DFT results

PBE0 gives tetragonal GaAlSb2 (#115) (remark: doubtful: it includes the strain energy of another functional's geometry) a mixing enthalpy with respect to F-43m GaSb and F-43m AlSb of 2.447 meV atom⁻¹.